Simulation summary

Task: estimate the DFT-PBEsol result for SnCd<sub>4</sub>Se<sub>5</sub> (I4/mmm).
Answer: crystal density 6.919 g/cm^3, mean distance to the closest neighbouring atom 2.807 Å, lattice parameter along the a axis 4.035 Å, unit cell dimension c 28.39 Å and mean Cd-site bond distance (CN = 6) 2.844 Å

Task: estimate the DFT-PBE result for TiNbC<sub>2</sub> (P4/mmm).
Answer: crystal density 6.369 g/cm^3, mean distance to the closest neighbouring atom 2.204 Å, lattice parameter along the a axis 3.122 Å, unit cell dimension c 4.407 Å and mean Nb-site bond distance (CN = 6) 2.206 Å

Task: estimate the DFT (LDA) result for AlCuSSe (R3m).
Answer: crystal density 4.361 g/cm^3, mean distance to the closest neighbouring atom 2.250 Å, lattice parameter along the a axis 3.800 Å, unit cell dimension c 18.41 Å and mean Cu-site bond distance (CN = 4) 2.300 Å

Q: What does DFT-PBEsol give for Ni<sub>4</sub>PdPtMn<sub>2</sub> (Pmmm)?
A: The crystal density is 11.13 g/cm^3, the mean distance to the closest neighbouring atom is 2.567 Å, the lattice parameter along the a axis is 3.625 Å, the b-axis lattice constant is 3.653 Å, the unit cell dimension c is 7.279 Å and the mean Mn-site bond distance (CN = 12) is 2.573 Å.

Experimentally, NiDySb (F-43m) has a = 6.298 Å (MgAgAs type (half-Heusler)).
Q: What does DFT (LDA) give for half-Heusler NiDySb?
A: The crystal density is 9.517 g/cm^3, the mean distance to the closest neighbouring atom is 2.689 Å, the lattice parameter along the a axis is 6.209 Å and the mean Dy-site bond distance (CN = 4) is 2.689 Å.

Task: estimate the DFT-PBE result for PbK<sub>2</sub>As<sub>2</sub> (Ibam).
Answer: crystal density 3.926 g/cm^3, mean distance to the closest neighbouring atom 3.011 Å, lattice parameter along the a axis 7.478 Å, b-axis lattice constant 13.54 Å, unit cell dimension c 7.271 Å and mean Pb-site bond distance (CN = 4) 2.764 Å

Q: What does rev-vdW-DF2 give for chromium ditelluride (Pa-3)?
A: The crystal density is 7.164 g/cm^3, the mean distance to the closest neighbouring atom is 2.711 Å, the lattice parameter along the a axis is 6.579 Å and the smallest separation between any chromium atom and another atom is 2.711 Å.

Q: What does DFT-PBE give for GaCuSi (P-43m)?
A: The crystal density is 5.465 g/cm^3, the mean distance to the closest neighbouring atom is 2.475 Å and the lattice parameter along the a axis is 5.810 Å.

Q: What does DFT-PBE give for Ga<sub>2</sub>Zn<sub>2</sub>O<sub>5</sub> (P6<sub>3</sub>/mmc)?
A: The crystal density is 5.657 g/cm^3, the mean distance to the closest neighbouring atom is 1.976 Å, the lattice parameter along the a axis is 3.229 Å, the unit cell dimension c is 22.77 Å and the mean distance between the Ga site and its first-shell neighbors is 2.023 Å.

Task: estimate the DFT-PBEsol result for ordered GeS<sub>0.25</sub>Se<sub>0.75</sub> (Imma).
Answer: crystal density 5.590 g/cm^3, lattice parameter along the a axis 5.507 Å, b-axis lattice constant 5.508 Å, unit cell dimension c 21.92 Å and mean Ge-site bond distance (CN = 6) 2.750 Å

Task: estimate the DFT-PBE result for SnFe<sub>2</sub>V (Ama2).
Answer: crystal density 8.050 g/cm^3, mean distance to the closest neighbouring atom 2.518 Å, lattice parameter along the a axis 4.293 Å, b-axis lattice constant 9.635 Å, unit cell dimension c 5.613 Å and mean distance between the Fe site and its first-shell neighbors 2.693 Å

As measured, unstrained GdN (cubic, Fm-3m) has a density of 9.1 g/cm³ (298 K).
Task: estimate the DFT-PBE result for B1 gadolinium(III) nitride ((110) plane strained biaxially by -0.5%).
Answer: crystal density 9.251 g/cm^3, mean distance to the closest neighbouring atom 2.480 Å, shortest bond length from Gd to its first coordination sphere 2.480 Å, longest Gd bond length in the first coordination shell 2.490 Å and (110) out-of-plane strain 0.282 %